Simulation summary

Within PBEsol, kesterite Ag$_2$Se$_4$SiZn is found to have a C13 of 53.49 GPa, a C33 of 71.14 GPa, a C44 of 20.56 GPa, a Poisson's ratio (Hill) of 0.371, a v$_L$ (polycrystal) of 3.921 km/s and a S-wave velocity of the polycrystalline material of 1.777 km/s.

3R-S$_2$Ta was studied in PBE+D3(BJ), where its C13 equals 7.43 GPa, its C33 equals 61.14 GPa, its C44 equals 14.45 GPa and its Poisson's ratio (Hill) equals 0.245.

Within LDA, hexagonal MgSe$_2$Zn [P6$_3$mc, no. 186] is found to have a C13 of 40.19 GPa, a C33 of 102.3 GPa and a C44 of 16.26 GPa.

tetragonal AlInN$_2$ [P$\bar{4}$m2, no. 115] was studied in PBEsol, where its C13 equals 136.4 GPa, its C33 equals 222.5 GPa, its C44 equals 110.0 GPa, its Poisson's ratio (Hill) equals 0.295, its estimated Vickers hardness (empirical correlation) equals 11.90 GPa and its v$_L$ (polycrystal) equals 7.013 km/s.

Within LDA, trigonal AlAs$_2$Ga$_2$P [P3m1, no. 156] is found to have a C13 of 38.15 GPa, a C33 of 159.7 GPa, a C44 of 41.86 GPa, a Poisson's ratio (Hill) of 0.249, an estimated Vickers hardness (empirical correlation) of 7.183 GPa and a v$_L$ (polycrystal) of 5.637 km/s.

Within PBE+D3(BJ), trigonal In$_4$SSe$_3$ [P3m1, no. 156] is found to have a C13 of 13.28 GPa, a C33 of 39.66 GPa, a C44 of 9.33 GPa and a Poisson's ratio (Hill) of 0.277.

InGaS2 [R3m] was studied in optB88-vdW, where its C13 equals 12.81 GPa, its C33 equals 37.24 GPa and its C44 equals 10.22 GPa.

Within PBEsol, MoAg [R-3m] (on the lattice of MoCu) is found to have a C13 of 231.9 GPa, a C33 of 668.6 GPa, a C44 of 130.0 GPa, a Poisson's ratio (Hill) of 0.392, a v$_L$ (polycrystal) of 6.346 km/s and a S-wave velocity of the polycrystalline material of 2.679 km/s.